Calculated properties

With PET-OMat-S (machine-learned potential), we obtain for Ga2In2PAs3 (P3m1) a mean lattice thermal conductivity at 300 K of 13.71 W/(m K), a lattice thermal conductivity across the c axis at 300 K of 14.82 W/(m K), a lattice thermal conductivity along the c axis at 300 K of 11.48 W/(m K) and a mean lattice thermal conductivity at 300 K with a single isotope of each element of 13.79 W/(m K).

With HSE06, we obtain for RhRuTiGe (F-43m) a volume of 14 Å³ per atom.

Calculations on LiPdH (P4/mmm) with PBEsol yield a resistivity times mean free path, ρλ (along c) of 14.02 10⁻¹⁶ Ω m².

Calculations on AlV2 (Cmcm) (+3% biaxial strain in the (010) plane, other dimensions held) with r2SCAN yield a density of states within about 0.2 eV of the Fermi level of 0.891 states/eV per atom, an energy relative to the unstrained cell of 26.79 meV/atom and a mean in-plane stress, positive in tension of 9.591 GPa.